{"formula": "gas-phase dissociative electron attachment e⁻ + BMe2(OPh) → BMe(OPh)⁻ + CH3", "xc": "CCSD(T)//ωB97X-D3(BJ)", "remark": "not checked against measurements", "thermochemical threshold at 0 K [eV]": 3.93}
{"formula": "CuAu-type In₀.₅Ga₀.₅As", "case": "Hᵢ-Si_In complex, In and Ga in alternate (001) planes (the real alloy is mostly random), charge 0, Cs symmetry, local vibrational mode: the 3rd highest of 5, a bend or wag of H across its bond to Si", "xc": "HSE06 at r2SCAN's lattice", "ω_harm (64-site cell, 1 k-point) [cm-1]": 820}
{"formula": "Re3/Ti(0001)", "case": "most stable flat-lying geometry", "xc": "DFT (PBEsol)", "remark": "includes a change of the slab's own moment; the program warned about an electronic state; the slab's magnetism may be an artefact", "shortest Re-Re internuclear distance in the cluster [Å]": 2.53, "min. distance to a surface titanium atom [Å]": 2.37, "μ_spin(cluster), Hirshfeld [μB]": 0.0, "cluster adhesion energy referenced to the unrelaxed gas-phase cluster in its supported shape (positive means bound) [eV]": 17.28}
{"formula": "Ir(MeCp)(cod) adsorbed on Ir(211) precovered with 7.7 NH per nm²", "case": "1.82 nm² cell, cod: 1,5-cyclooctadiene", "xc": "optB88-vdW//rev-vdW-DF2", "remark": "the same calculation in rev-vdW-DF2 missed its lab check on clean surfaces", "binding energy to the surface (negative if bound) [eV]": -1.26}
{"formula": "H/Si(001)-(2×1) (fully covered apart from the reacting sites)", "case": "loss peak (mostly the Ge-H stretch of GeH bonded to Ge and two Si) in the infrared difference spectrum (after less before, reacting groups only, field normal to the surface, 20 cm-1 line width) of the step Br* + H* → HBr(g) (at the two atoms of one dimer (Ge-Br and Ge-H)), lateral cell size 2.4 nm²", "xc": "r2SCAN+rVV10", "remark": "not checked against measurements; the product may have lower forms", "IR band strength lost per cell, taken as that of one line with the same peak amplitude [km/mol]": 19}
{"formula": "bare Cu(110)", "case": "N atom (in NH2; bonded to 2 H, and to 2 Cu of the surface; one of 2 alike) of the adsorbed product of the step N2H4 → NH2* + NH2* (N2H4 dissociates at its N-N bond), coverage 0.93 per nm²", "xc": "r2SCAN on r2SCAN+rVV10 geometries", "remark": "the product may have lower forms", "ground-state Bader charge of N [e]": -1.24, "q_Bader(N) with the core hole (hole charge included) [e]": -1.30, "ΔN_Bader of the adsorbate (core-hole state minus ground state, overestimates charge transfer)": 0.55}
{"formula": "bare bixbyite Y2O3(111)", "case": "etch step *OH + *OH → *O + H2O(g) (H2O forming from OH and a neighbouring OH; once the site has reacted with 2 HCl), 1.94 nm² cell", "xc": "HSE06-D3(BJ)//r2SCAN+rVV10", "remark": "not checked against measurements; other bonds change too; the initial surface may have a lower form", "reaction energy (to the separated products, at the best site found) [eV]": 2.88}
{"formula": "the aqueous cleavage of the Si-O bond of Si(CH2OH)(OH)2-OSiH3 (a cluster model of a low-k film or a silane's monolayer) by F⁻", "case": "3 further explicit waters, etchant at 1 mol/L, associative path", "xc": "DLPNO-CCSD(T)/CBS//B3LYP-D4 plus ωB97M-V/SMD solvation", "remark": "this method missed its lab check", "ΔG‡ at 25 °C (maximum rise in G from the reactants or any prior minimum) [kJ mol⁻¹]": 56.5, "log10 of the reaction rate per bond in 1/s from the Eyring equation at 25 °C with 1 M etchant": 2.9}
{"formula": "Si₃H₈_ad → SiH₃SiH₂_ad + SiH₃_ad on Co-precovered CoSi₂(111) (Si-term., 5.4 Co_ad/nm²)", "case": "simulation cell of 1.12 nm² in the surface plane", "xc": "optB88-vdW//rev-vdW-DF2", "remark": "the same calculation in rev-vdW-DF2 missed its lab check on clean surfaces' barriers; the program warned about an electronic state; the path may rise further; only an estimate, as no saddle converged", "Ea,rev (from separately adsorbed products) [eV]": 2.48, "saddle-point energy with respect to the gaseous reactant [eV]": -2.51}
{"formula": "initially bare Mo(110), then modified (added Br: 7.2 per nm²)", "case": "recoil ejection of Br from the surface, kick along the outward normal to the Br atom, which has 3 Br-Mo bonds to the surface and is outermost, 0.84 nm² cell at 0 K", "xc": "r2SCAN molecular dynamics", "remark": "not checked against measurements", "estimated residual outward kinetic energy of Br after escape, for a recoil energy of 4.202 eV [eV]": 0.22, "estimated residual outward kinetic energy of Br after escape, for a recoil energy of 5.535 eV [eV]": 1.58}
{"formula": "Ge-I", "case": "Ptᵢ center, uncharged defects, concentration 1×10^20 cm^-3", "xc": "HSE06 (partly with r2SCAN force constants) + T-matrix and Boltzmann transport", "remark": "the same calculation in r2SCAN missed its lab check; from a small supercell, whose images affect the defect strongly; rough, as an atom is too loosely held to be harmonic", "defect contribution to the mean phonon scattering rate at 0.5 THz [ns⁻¹]": 0.13, "defect contribution to the mean phonon scattering rate at 1 THz [ns⁻¹]": 43, "defect contribution to the mean phonon scattering rate at 1.5 THz [ns⁻¹]": 88, "defect contribution to the mean phonon scattering rate at 2 THz [ns⁻¹]": 48, "defect contribution to the mean phonon scattering rate at 3 THz [ns⁻¹]": 88, "defect contribution to the mean phonon scattering rate at 4 THz [ns⁻¹]": 46}
{"formula": "gaseous VO(NH2)", "case": "name: amidooxovanadium", "xc": "binary-encounter-Bethe (BEB) theory on G0W0 levels//ωB97X-D3(BJ)", "remark": "not checked against measurements", "total electron ionization (EI) cross-section maximum [Å²]": 9.06, "electron ionization (EI) cross-section peak energy [eV]": 84}
{"formula": "amorphous indium gallium oxide with an atomic In:Ga ratio of 1:1", "case": "O atom (neighbours Ga at 1.88 Å (which has 5 O), Ga at 1.92 Å (3 O), In at 2.08 Å (5 O); 3.23 Å from the defect) at an O vacancy with one H 3.2 Å away (charge -1; as H on metal; the missing O was bonded to 1 In and 2 Ga; the metals nearest to the vacant site are In at 1.7 Å, Ga at 1.7 Å, Ga at 2.2 Å, Ga at 2.6 Å and Ga at 3.5 Å)", "xc": "HSE06 on r2SCAN geometries", "remark": "such values missed their lab check; a learned potential made the glass; metals trap two of the electrons, and in HSE06 such forms are almost never as stable as charge +1; includes a lasting rearrangement of the glass", "¹⁷O quadrupolar coupling constant C_Q [MHz]": 4.68, "EFG tensor asymmetry": 0.43}
{"formula": "bare NiSi(010), in the setting Pnma, whose b is the shortest axis", "case": "W atom (bonded to 5 Cl, and to 2 Si and 2 Ni of the surface) of intact adsorbed WCl5, coverage 0.89 per nm²", "xc": "r2SCAN ΔSCF on r2SCAN+rVV10 geometries", "remark": "its lab check passed, but had no case like this; the thin slab distorts; the surface is metastable, as it has a lower form; its calibration, in a metal, may not carry over; at best metastable, as a reacted form is lower; about the mean of a spin-split line; less sure for a transition metal in a compound", "W 4f7/2 BE (vs. EF, one-point calibration to experiment) [eV]": 32.09}
{"formula": "coherently strained Si₀.₅Ge₀.₅ on (001) silicon", "case": "Si atom (bonded to 2 Si at 2.35 to 2.41 Å and 1 Ge at 2.40 Å; 2.1 Å from the defect's centre; 6.2 Å into the Si0.5Ge0.5 from the interface) at a Ge vacancy (charge -1; spin moment 1 μB; 4.9 Å into the Si0.5Ge0.5 from the interface) in a stack", "xc": "r2SCAN ΔSCF on HSE06 geometries", "remark": "atoms' shifts narrowly missed their lab check; one small model of the interface; the mean of any spin-split line; includes a move of the unpaired electrons, which photoemission may not show; the frozen core made Si's shifts 12% too large in test molecules", "defect-induced shift in the Si 2p binding energy of the same atom [eV]": -0.82}
{"formula": "otherwise clean GaAs(111)A-2×2", "case": "reaction AsH2C(CH3)3(g) + CH3* → AsHC(CH3)3* + CH4(g) (exchange with a surface group; the molecule's H atom bonds to the surface group's C atom, and the rest of the molecule stays on the surface) at a surface Ga atom, neighbouring As site occupied by H, cell area 1.66 nm²", "xc": "rev-vdW-DF2//r2SCAN+rVV10", "remark": "not checked against measurements", "surface reaction barrier from the adsorbed reactant, E_act [eV]": 1.08, "ETS − E(separated reactants) [eV]": 0.34, "reverse activation energy from the adsorbed products [eV]": 1.50}
{"formula": "adsorbed B atom on B-precovered Ru(0001), precoverage 23.6 × 10¹⁴ cm⁻²", "case": "simulation cell of 1.02 nm² in the surface plane", "xc": "rev-vdW-DF2", "remark": "this method missed its lab check on clean surfaces; the surface itself rearranges; the layer has a lower arrangement that the search missed; the search may have missed a lower arrangement of the layer", "formation energy with BH₃(g) and H₂(g) as reference states [eV]": -0.89, "change in adsorbate binding energy from the clean surface (positive = weakened, negative = strengthened) [eV]": 0.30}
{"formula": "4H-SiC", "sg": "P63mc", "case": "As on Si's site next to Cl on C's site, 4H polytype, charge 0, on the Si site with 4 C at 1.89 to 1.90 Å and the C site with 4 Si at 1.88 to 1.90 Å, atom: Si with 3 C at 1.85 Å and 3 Si at 2.48 to 2.50 Å, 2.6 Å from the defect", "xc": "r2SCAN ΔSCF", "remark": "such values missed their lab check; the frozen core may make Si's shifts 10 to 20% too large", "Si 2p XPS chemical shift vs. the equivalent site in the defect-free crystal [eV]": -1.12, "Si 2p core-level binding energy shift relative to the average over Si sites in the perfect crystal [eV]": -1.14, "initial-state Si 2p binding-energy shift with respect to the corresponding site in the pristine crystal [eV]": -0.61, "screening contribution to the Si 2p binding-energy shift with respect to the corresponding site in the pristine crystal [eV]": -0.51}
{"formula": "short-circuited Mo(110)/wurtzite Al₀.₆₇Sc₀.₃₃N(0001)/Mo(110) capacitor", "case": "8 cation planes thick, ordered alloy with zigzag chains of the rarer cation, bcc Mo strained to fit the film, abrupt single-domain model, with 1/3 H added for each outermost cation at its top interface", "xc": "PBEsol on r2SCAN+rVV10 geometries", "remark": "not checked against measurements", "change in mean electron barrier of both interfaces on polarization reversal (Pup − P_down) [eV]": 0.00, "energy per unit area for upward polarization relative to downward [J m⁻²]": -0.33}
{"formula": "β-Si3N4(0001) with 6.0 F and 6.0 NH per nm²", "case": "recoil ejection of SiF from the surface, kick 50° from the outward normal at a random open azimuth to the group SiF as a whole, which has 3 Si-N bonds to the surface and whose Si lies 1.28 Å below the highest atom, 1.50 nm² cell at 0 K, one trajectory after a recoil of 27.73 eV", "xc": "r2SCAN molecular dynamics", "restoring force on the SiF group at t = 7.63 fs [eV/Å]": 4.53, "restoring force on the SiF group at t = 16.32 fs [eV/Å]": 3.76, "restoring force on the SiF group at t = 26.3 fs [eV/Å]": 3.80, "restoring force on the SiF group at t = 38.73 fs [eV/Å]": 3.49, "restoring force on the SiF group at t = 53.32 fs [eV/Å]": 1.39, "restoring force on the SiF group at t = 70.2 fs [eV/Å]": 0.95}
{"formula": "amorphous oxide with a metal composition of In:Ga:Zn = 4:2:3", "case": "O atom (bonded to 1 In and 3 Zn; 3.74 Å from the defect) at an O vacancy (charge 0; the missing O was bonded to 1 In, 1 Ga and 1 Zn; nearest metals Ga at 1.7 Å, Zn at 1.9 Å, In at 2.4 Å, Zn at 3.0 Å and Zn at 3.5 Å)", "xc": "r2SCAN meta-GGA", "remark": "not checked against measurements; a learned potential made the glass; with the core hole its sign may differ", "O 1s binding energy shift in the initial-state approximation, relative to the O mean in the pristine film [eV]": 0.03, "initial-state chemical shift of the O 1s XPS binding energy from the same atom's defect-free value [eV]": 0.07}
{"formula": "amorphous In-Ga-Zn oxide (In:Ga:Zn = 1:3:6)", "case": "O atom (bonded to 2 Ga and 1 Zn at 1.85 to 1.93 Å), defect-free, quenched sample 5", "xc": "r2SCAN with semicore states", "remark": "such values missed their lab check; a learned potential made the glass", "¹⁷O quadrupolar coupling constant C_Q [MHz]": 4.40}
{"formula": "HF attack on a SiF₃-NHCH₃ cluster representing SiCN with Si–N bond rupture in aqueous medium", "case": "plus 3 explicit H2O, etchant conc. 1 M, proceeding associatively", "xc": "PBE0-D3(BJ)/SMD//B3LYP-D4", "remark": "this method missed its lab check; the change with temperature is unreliable; ωB97M-V's Si-N barriers are far below those from measured etch rates", "log10 of the reaction rate per bond in 1/s from the Eyring equation at 80 °C with 1 M etchant": 1.7}
{"formula": "cubic AlMo₃", "sg": "Pm-3n", "case": "interstitial carbon (Cᵢ) diffusion, P_CH₄ = P_H₂ = 1 bar, hypothetical dilute solution with compound formation suppressed", "xc": "r2SCAN+rVV10 + harmonic transition-state theory on rescaled r2SCAN geometries and vibrations", "remark": "not checked against measurements", "base-10 logarithm of the permeability in atoms per meter per second at 100 °C": -27.0, "base-10 logarithm of the permeability in atoms per meter per second at 400 °C": -2.5, "base-10 logarithm of the permeability in atoms per meter per second at 800 °C": 9.1}